DFT results

crystal & system & method & remark & change in adsorbate binding energy from the clean surface (positive = weakened, negative = strengthened) [eV] \\
\hline
MoO2Br2 adsorbed on Mo(321) precovered with 5.4 Al per nm² & 1.11 nm² cell & RPBE//rev-vdW-DF2 & the same calculation in rev-vdW-DF2 missed its lab check on clean surfaces; it may split as it lands; an adsorbed state may be short-lived & 1.13 \\
Ru(C6H6)(chd) adsorbed on Ru(10-15) precovered with 5.9 O per nm² & 1.69 nm² cell, chd: 1,3-cyclohexadiene & RPBE//rev-vdW-DF2 & the same calculation in rev-vdW-DF2 missed its lab check on clean surfaces; the layer rearranges into a higher form than its reference, and a lower one may exist; an adsorbate's ring lies on the surface, and has nearly left its metal; an adsorbed state may be short-lived; the search may have missed a lower arrangement of the layer & 0.98 \\